DFT results

N at the Σ7 (321)[-111] symmetric tilt grain boundary in bcc Mo, 1.08 solute atoms per nm² / DFT-r2SCAN (remark: this method missed its lab check) / segregation energy from its most stable site in bulk Mo (negative if bound) (most stable site): -1.74 eV